DFT results

1. tetragonal Co$_{3}$Mn$_{2}$Pd$_{2}$Ni (P$\bar{4}$m2, No. 115): GGA-PBEsol electronic DOS in a window of about ±0.2 eV centered on the Fermi energy 1.464 states/eV per atom, spin polarization near the Fermi level -28.52 %, highest spin moment of any atom 3.132 μ_B
2. RhPtCu2Al2 (Fmm2): vdW-DF-C09 electronic DOS in a window of about ±0.2 eV centered on the Fermi energy 0.512 states/eV per atom